Simulation summary

crystal	system	method	remark	change in atomic-sphere s occupancy Δns (same atom, with the defect minus without)
a-In–Ga–Zn–O with cation ratio In:Ga:Zn = 3:1:2	In atom (with a share of the trapped electrons; neighbours O at 2.14, 2.15, 2.19, 2.25 and 2.41 Å; nearest metal In at 2.85 Å; 1.7 Å from the defect) at an O vacancy (charge 0; the missing O was bonded to 2 In, 1 Ga and 1 Zn; nearest metals In at 1.5 Å, In at 1.7 Å, Ga at 2.3 Å, Zn at 2.9 Å and Ga at 3.4 Å)	r²SCAN	a learned potential made the glass; includes a lasting rearrangement of the glass	0.07
reduced-density amorphous InGaZnO4 (ρ = 5.24 g cm⁻³)	Zn atom (with a share of the trapped electrons; neighbours O at 2.00, 2.07 and 2.14 Å; nearest metal Ga at 2.55 Å; 1.75 Å from the defect) at an O vacancy (charge 0; the missing O was bonded to 1 Ga and 2 Zn; nearest metals Ga at 1.6 Å, Zn at 1.7 Å, Zn at 2.1 Å, Zn at 2.9 Å and Ga at 3.0 Å)	r²SCAN	a learned potential made the glass; includes a lasting rearrangement of the glass	0.08
a-In–Ga–Zn–O with cation ratio In:Ga:Zn = 2:1:1	Ga atom (with a share of the trapped electrons; neighbours O at 1.89, 1.90 and 1.96 Å; nearest metal In at 2.87 Å; 1.43 Å from the defect) at an O vacancy (charge 0; the missing O was bonded to 1 In, 1 Ga and 1 Zn; nearest metals Ga at 1.4 Å, In at 1.8 Å, Zn at 2.0 Å, In at 3.6 Å and In at 3.8 Å)	r²SCAN	a learned potential made the glass	0.09
a-In–Ga–Zn–O with cation ratio In:Ga:Zn = 1:3:2	Ga atom (with a share of the trapped electrons; neighbours O at 1.88, 1.90 and 1.98 Å; nearest metal Ga at 2.57 Å; 1.41 Å from the defect) at an O vacancy (charge 0; the missing O was bonded to 3 Ga; nearest metals Ga at 1.4 Å, Ga at 1.7 Å, Ga at 1.9 Å, Zn at 3.5 Å and Zn at 3.5 Å)	r²SCAN	a learned potential made the glass	0.09
amorphous InGaO_x (In/Ga = 3/1)	In atom (with a share of the trapped electrons; neighbours O at 2.11, 2.11, 2.26 and 2.42 Å; nearest metal Ga at 2.74 Å; 1.66 Å from the defect) at an O vacancy holding one H (charge -1; as H on metal; the missing O was bonded to 3 In and 1 Ga; nearest metals Ga at 1.3 Å, In at 1.7 Å, In at 2.6 Å, In at 2.6 Å and In at 3.7 Å)	r²SCAN	a learned potential made the glass; metals trap two of the electrons, and in HSE06 such forms are almost never as stable as charge +1	0.12
a-In–Ga–Zn–O with cation ratio In:Ga:Zn = 4:1:1	In atom (with a share of the trapped electrons; neighbours O at 2.10, 2.11, 2.11, 2.15 and 2.53 Å; nearest metal In at 2.88 Å; 6.21 Å from the defect) at interstitial H (charge -1; as a hydroxyl; nearest metals Zn at 2.2 Å, In at 2.4 Å, In at 2.6 Å, Ga at 2.7 Å and Zn at 3.2 Å)	r²SCAN	a learned potential made the glass; the structure isn't a minimum in HSE06; metals trap two of the electrons, and in HSE06 such forms are almost never as stable as charge +1; includes a lasting rearrangement of the glass	0.05
a-In–Ga–Zn–O with cation ratio In:Ga:Zn = 1:1:2	Zn atom (with a share of the trapped electrons; neighbours O at 1.98, 2.00 and 2.12 Å; nearest metal Zn at 2.74 Å; 4.29 Å from the defect) at interstitial H (charge -1; as a hydroxyl; nearest metals Zn at 2.4 Å, Zn at 2.4 Å, Zn at 2.5 Å, Ga at 2.8 Å and In at 3.0 Å)	r²SCAN	a learned potential made the glass; it may ionize in a larger cell; metals trap two of the electrons, and in HSE06 such forms are almost never as stable as charge +1	0.06
a-In–Ga–Zn–O with cation ratio In:Ga:Zn = 5:1:6	In atom (with a share of the trapped electrons; neighbours O at 2.09, 2.25 and 2.32 Å; H at 2.21 Å; nearest metal In at 2.88 Å; 1.92 Å from the defect) at an O vacancy holding one H (charge -1; as H on metal; the missing O was bonded to 3 In; nearest metals In at 1.9 Å, In at 2.2 Å, In at 2.4 Å, In at 2.5 Å and Ga at 3.6 Å)	r²SCAN	a learned potential made the glass; it may ionize in a larger cell; metals trap two of the electrons, and in HSE06 such forms are almost never as stable as charge +1; includes a lasting rearrangement of the glass	0.16
a-In–Ga–Zn–O with cation ratio In:Ga:Zn = 2:2:1	Ga atom (with a share of the trapped electrons; neighbours O at 1.85, 1.87 and 1.91 Å; nearest metal In at 2.69 Å; 5.87 Å from the defect) at interstitial H (charge -1; as a hydroxyl; nearest metals Zn at 2.5 Å, In at 2.6 Å, In at 2.6 Å, Zn at 2.9 Å and Ga at 3.0 Å)	r²SCAN	a learned potential made the glass; metals trap two of the electrons, and in HSE06 such forms are almost never as stable as charge +1; includes a lasting rearrangement of the glass	0.08
amorphous GaZnO_x (Ga/Zn = 5/1)	Ga atom (with a share of the trapped electrons; neighbours O at 1.83, 1.88 and 1.98 Å; nearest metal Ga at 2.44 Å; 1.7 Å from the defect) at an O vacancy holding one H (charge -1; as H on metal; the missing O was bonded to 3 Ga; nearest metals Ga at 1.5 Å, Ga at 1.7 Å, Ga at 1.9 Å, Ga at 3.3 Å and Ga at 3.5 Å)	r²SCAN	a learned potential made the glass; metals trap two of the electrons, and in HSE06 such forms are almost never as stable as charge +1	0.08
amorphous InGaO_x (In/Ga = 1/1)	Ga atom (with a share of the trapped electrons; neighbours O at 1.86, 1.91 and 1.93 Å; nearest metal Ga at 2.43 Å; 2.97 Å from the defect) at interstitial H (charge -1; as a hydroxyl; nearest metals Ga at 2.4 Å, In at 2.6 Å, Ga at 2.9 Å, Ga at 3.0 Å and Ga at 3.1 Å)	r²SCAN	a learned potential made the glass; metals trap two of the electrons, and in HSE06 such forms are almost never as stable as charge +1; includes a lasting rearrangement of the glass	0.06
a-In–Ga–Zn–O with cation ratio In:Ga:Zn = 2:3:1	Ga atom (with a share of the trapped electrons; neighbours O at 1.86, 1.92 and 1.94 Å; nearest metal In at 2.70 Å; 3.41 Å from the defect) at interstitial H (charge -1; as a hydroxyl; nearest metals Zn at 2.5 Å, Ga at 2.6 Å, In at 2.8 Å, In at 2.9 Å and In at 3.0 Å)	r²SCAN	a learned potential made the glass; metals trap two of the electrons, and in HSE06 such forms are almost never as stable as charge +1; includes a lasting rearrangement of the glass	0.12
a-In–Ga–Zn–O with cation ratio In:Ga:Zn = 4:2:3	In atom (with a share of the trapped electrons; neighbours O at 2.13, 2.31, 2.35 and 2.35 Å; nearest metal Zn at 2.99 Å; 1.78 Å from the defect) at an O vacancy (charge 0; the missing O was bonded to 3 In and 1 Zn; nearest metals In at 1.8 Å, Zn at 1.8 Å, In at 2.5 Å, In at 3.1 Å and Zn at 3.6 Å)	r²SCAN	a learned potential made the glass	0.15
amorphous Ga-Zn oxide (Ga:Zn = 1:2)	Zn atom (with a share of the trapped electrons; neighbours O at 1.95, 1.98 and 1.98 Å; nearest metal Zn at 2.59 Å; 2.32 Å from the defect) at interstitial H (charge -1; as a hydroxyl; nearest metals Zn at 2.3 Å, Zn at 2.4 Å, Ga at 2.6 Å, Ga at 2.6 Å and Ga at 2.9 Å)	r²SCAN	a learned potential made the glass; metals trap two of the electrons, and in HSE06 such forms are almost never as stable as charge +1	0.07
amorphous InZnO_x (In/Zn = 1/2)	In atom (with a share of the trapped electrons; neighbours O at 2.12, 2.13, 2.25, 2.40 and 2.57 Å; nearest metal Zn at 2.68 Å; 3.93 Å from the defect) at interstitial H (charge -1; as a hydroxyl; nearest metals Zn at 2.4 Å, In at 2.4 Å, In at 2.8 Å, Zn at 3.0 Å and In at 3.0 Å)	r²SCAN	a learned potential made the glass; it may ionize in a larger cell; metals trap two of the electrons, and in HSE06 such forms are almost never as stable as charge +1	0.09
amorphous In-Ga-Zn oxide (In:Ga:Zn = 3:1:1)	Ga atom (with a share of the trapped electrons; neighbours O at 1.87, 1.94 and 2.11 Å; nearest metal Zn at 2.33 Å; 1.09 Å from the defect) at an O vacancy holding one H (charge -1; as H on metal; the missing O was bonded to 2 In and 1 Zn; nearest metals Ga at 1.1 Å, Zn at 1.8 Å, Zn at 2.0 Å, In at 3.3 Å and Zn at 3.4 Å)	r²SCAN	a learned potential made the glass; it may ionize in a larger cell; metals trap two of the electrons, and in HSE06 such forms are almost never as stable as charge +1	0.13
amorphous InZnO_x (In/Zn = 1/3)	In atom (with a share of the trapped electrons; neighbours O at 2.12, 2.24, 2.31, 2.33 and 2.33 Å; nearest metal Zn at 2.84 Å; 2.01 Å from the defect) at an O vacancy (charge 0; the missing O was bonded to 3 In and 1 Zn; nearest metals In at 2.0 Å, In at 2.0 Å, In at 2.7 Å, Zn at 2.7 Å and Zn at 2.9 Å)	r²SCAN	a learned potential made the glass; it may ionize in a larger cell	0.08
amorphous In-Ga-Zn oxide (In:Ga:Zn = 1:1:4)	Zn atom (with a share of the trapped electrons; neighbours O at 1.93 and 2.03 Å; nearest metal Zn at 2.42 Å; 1.53 Å from the defect) at an O vacancy (charge 0; the missing O was bonded to 1 In and 3 Zn; nearest metals Zn at 1.5 Å, Zn at 1.7 Å, Zn at 1.8 Å, In at 2.3 Å and Zn at 3.3 Å)	r²SCAN	a learned potential made the glass	0.15
glassy Ga2O3	Ga atom (with a share of the trapped electrons; neighbours O at 1.89, 1.94 and 1.95 Å; nearest metal Ga at 2.37 Å; 3.26 Å from the defect) at interstitial H (charge -1; as a hydroxyl; nearest metals Ga at 2.4 Å, Ga at 2.7 Å, Ga at 2.8 Å, Ga at 2.9 Å and Ga at 3.1 Å)	r²SCAN	a learned potential made the glass; metals trap two of the electrons, and in HSE06 such forms are almost never as stable as charge +1	0.11
a-In–Ga–Zn–O with cation ratio In:Ga:Zn = 1:2:1	Ga atom (with a share of the trapped electrons; neighbours O at 1.88, 1.88 and 1.89 Å; nearest metal In at 2.67 Å; 1.57 Å from the defect) at an O vacancy (charge 0; the missing O was bonded to 1 In, 2 Ga and 1 Zn; nearest metals Ga at 1.6 Å, In at 1.6 Å, Zn at 1.9 Å, Ga at 3.2 Å and Ga at 3.2 Å)	r²SCAN	a learned potential made the glass; includes a lasting rearrangement of the glass	0.10
a-In–Ga–Zn–O with cation ratio In:Ga:Zn = 3:2:1	In atom (with a share of the trapped electrons; neighbours O at 2.11, 2.15 and 2.20 Å; nearest metal In at 2.80 Å; 2.22 Å from the defect) at an O vacancy holding one H (charge -1; as H on metal; the missing O was bonded to 2 In and 2 Ga; nearest metals Ga at 2.0 Å, In at 2.1 Å, In at 2.2 Å, Ga at 2.2 Å and In at 3.5 Å)	r²SCAN	a learned potential made the glass; metals trap two of the electrons, and in HSE06 such forms are almost never as stable as charge +1	0.14
glassy In2O3	In atom (with a share of the trapped electrons; neighbours O at 2.18, 2.19, 2.20 and 2.25 Å; nearest metal In at 3.04 Å; 2.29 Å from the defect) at interstitial H (charge -1; as a hydroxyl; nearest metals In at 2.3 Å, In at 2.6 Å, In at 2.7 Å, In at 2.8 Å and In at 3.0 Å)	r²SCAN	a learned potential made the glass; it may ionize in a larger cell; metals trap two of the electrons, and in HSE06 such forms are almost never as stable as charge +1; includes a lasting rearrangement of the glass	0.07
a-In–Ga–Zn–O with cation ratio In:Ga:Zn = 5:1:3	In atom (with a share of the trapped electrons; neighbours O at 2.18, 2.19, 2.28, 2.31 and 2.52 Å; nearest metal In at 2.91 Å; 1.89 Å from the defect) at an O vacancy holding one H (charge -1; as H on metal; the missing O was bonded to 2 In, 1 Ga and 1 Zn; nearest metals In at 1.8 Å, In at 1.9 Å, In at 2.7 Å, In at 3.3 Å and Ga at 3.6 Å)	r²SCAN	a learned potential made the glass; it may ionize in a larger cell; metals trap two of the electrons, and in HSE06 such forms are almost never as stable as charge +1	0.12
a-In–Ga–Zn–O with cation ratio In:Ga:Zn = 2:1:3	Ga atom (with a share of the trapped electrons; neighbours O at 1.88, 1.94, 1.95 and 2.14 Å; nearest metal In at 2.80 Å; 1.66 Å from the defect) at an O vacancy (charge 0; the missing O was bonded to 1 In, 1 Ga and 2 Zn; nearest metals Ga at 1.7 Å, In at 1.9 Å, Zn at 2.0 Å, Zn at 2.6 Å and Ga at 2.8 Å)	r²SCAN	a learned potential made the glass; it may ionize in a larger cell	0.06
a-In–Ga–Zn–O with cation ratio In:Ga:Zn = 10:1:1	In atom (with a share of the trapped electrons; neighbours O at 2.15, 2.23 and 2.29 Å; nearest metal Zn at 2.72 Å; 3.75 Å from the defect) at interstitial H (charge -1; as a hydroxyl; nearest metals Zn at 2.5 Å, In at 2.6 Å, In at 2.7 Å, In at 3.4 Å and In at 3.6 Å)	r²SCAN	a learned potential made the glass; it may ionize in a larger cell; metals trap two of the electrons, and in HSE06 such forms are almost never as stable as charge +1; includes a lasting rearrangement of the glass	0.27
amorphous InGaO_x (In/Ga = 2/1)	In atom (with a share of the trapped electrons; neighbours O at 2.14, 2.16, 2.23 and 2.24 Å; nearest metal In at 2.90 Å; 1.81 Å from the defect) at an O vacancy (charge 0; the missing O was bonded to 2 In and 1 Ga; nearest metals In at 1.5 Å, In at 1.8 Å, Ga at 1.9 Å, Ga at 3.5 Å and In at 3.6 Å)	r²SCAN	a learned potential made the glass	0.11
amorphous InZnO_x (In/Zn = 1/1)	In atom (with a share of the trapped electrons; neighbours O at 2.13, 2.15 and 2.25 Å; nearest metal Zn at 2.82 Å; 5.15 Å from the defect) at an O vacancy holding one H (charge -1; as H on metal; the missing O was bonded to 2 In and 1 Zn; nearest metals In at 1.9 Å, Zn at 2.1 Å, In at 2.2 Å, In at 3.2 Å and Zn at 3.6 Å)	r²SCAN	a learned potential made the glass; the structure isn't a minimum in HSE06; it may ionize in a larger cell; metals trap two of the electrons, and in HSE06 such forms are almost never as stable as charge +1	0.20
a-In–Ga–Zn–O with cation ratio In:Ga:Zn = 2:1:2	Zn atom (with a share of the trapped electrons; neighbours O at 1.88, 2.03 and 2.26 Å; nearest metal Zn at 2.45 Å; 1.56 Å from the defect) at an O vacancy (charge 0; the missing O was bonded to 1 In and 3 Zn; nearest metals Zn at 1.5 Å, Zn at 1.6 Å, In at 2.0 Å, Zn at 3.1 Å and Ga at 3.6 Å)	r²SCAN	a learned potential made the glass	0.05